{"formula": "delta′-NbN (101̄0)", "case": "10.3 Å thick", "xc": "PBE+D2", "remark": "doubtful: it includes the strain energy of another functional's geometry", "surface energy [J/m2]": 3.01}